Calculated properties

r2SCAN+rVV10 predicts that Hg$_2$SiSe$_4$ (I$\bar{4}$2m, No. 121) has a bulk modulus of 34 GPa.